Simulation summary

Sc3SiS2 [#71], (001) biaxial strain, ε = +0.5% by hybrid DFT (HSE06) → DOS near EF (about ±0.2 eV) 0.234 states/eV per atom, strain energy per atom 0.546 meV atom⁻¹, direction-averaged in-plane stress σip (positive for tension) 0.987 GPa
CuAuNiSn2 [P3m1] by HISS → cell volume per atom 17 Å^3/atom
cubic perovskite CaTiO3 by DFT (PBEsol) → softest optical mode frequency at q = 0 (negative if unstable) -136.1 cm-1, direction-averaged optical dielectric constant 6.316, mean long-wavelength refractive index 2.513, optical anisotropy Δn (ne − no) 0.000; vs measured: CaTiO3 (perovskite, Pnma): electronic permittivity = 6.3, refractive index = 2.34 (natural mineral), size of the birefringence = 0.017 (at 589 nm)
WSi [#129] by hybrid DFT (HSE06) → calculated E_gap 0.0 eV
HfSnPtS6 [#156] by SCAN+rVV10 → calculated E_gap 1.0 eV
Ti5Co2 [C2/c] by hybrid DFT (HSE06) → cell volume per atom 15 Å^3/atom
CH2Br2 [#15] by G0W0+BSE → binding energy of the lowest Q = 0 exciton 1.700 eV, lowest bright exciton energy 6.114 eV, refractive index at 589 nm including excitonic effects 1.762
Ba2CdH6 [I4/mmm] by RPA@r²SCAN → formation energy from the elements -0.4 eV per atom